crystal & space group & case & theory & distance from the O atom to its nearest neighbour, Al (charge +1) [Å] & displacement of the O atom from the lattice site (charge +1) [Å] & distance from the O atom to its nearest neighbour, Al (charge -1) [Å] & displacement of the O atom from the lattice site (charge -1) [Å] \\
\hline
Al₈SbAs₇ & F-43m & oxygen replacing arsenic, ordered alloy, 24g Wyckoff site, 4-fold Al coordination, average bond length 2.47 Å & r2SCAN & 1.92 & 0.67 & 1.76 & 1.01 \\